Zn2OSe (I-42d), (110) surface, 7.2 Å film
functional: HSE12
conduction band minimum below the vacuum level: 3.75 eV

BaSrCu2S2F2 (P4mm), neutral F vacancy (V_{F}), 32-atom supercell
functional: DFT-r2SCAN
remark: doubtful
total magnetization of the cell: 0.996 Bohr magnetons

LaNiSi2 (R-3m)
functional: TM
calculated band gap Eg: 0.00 eV

Mg2Rh5CoB2 (P4/mbm)
functional: r2SCAN+rVV10
density of states within about 0.4 eV of the Fermi energy: 0.404 states/eV per atom
spin polarisation in the vicinity of the Fermi level: -22.14 %
highest spin magnetic moment among all atomic sites: 2.319 Bohr magnetons